{"compound": "elementary step AlClI* → AlCl* + I* on the Al/Cu-terminated θ-CuAl2(101) surface", "method": "r²SCAN+rVV10//rev-vdW-DF2", "remark": "this method puts whole depositions too far uphill", "reaction energy for separately adsorbed reactants and products [eV]": -0.30}
{"compound": "bare Pt(111) facet", "system": "reaction C5H5* → C5H4* + H* (ligand's decomposition on a metal; following CpH → C5H5* + H), surface cell area 1.07 nm²", "method": "rev-vdW-DF2//r²SCAN+rVV10", "remark": "not checked against measurements; its electronic state is in doubt", "energy of reaction [eV]": 0.98, "ΔEr to the product at the lowest-energy site found [eV]": 0.81}
{"compound": "diamond(111) surface, elsewhere covered by H", "system": "reaction F* + H* → HF(g) (recombinative desorption) at two neighbouring top atoms (C-F and C-H), 0.88 nm² surface cell", "method": "rev-vdW-DF2//r²SCAN+rVV10", "remark": "not checked against measurements; a structure isn't fully relaxed", "energy of the separated products relative to the initial state [eV]": 3.64}
{"compound": "Si(100)-2×1 with the dangling bond of every dimer atom saturated by one F", "system": "etch step F(g) → F (on the site's own Si), with the surface's Si-Si parted (the first reaction of F• near the Si-Si dimer bond of (*Si)2(*SiF)SiF; biaxially strained by -2%), 1.14 nm² supercell", "method": "RPBE//r²SCAN+rVV10", "remark": "not checked against measurements", "ΔE (separated reactants → product) [eV]": -3.36}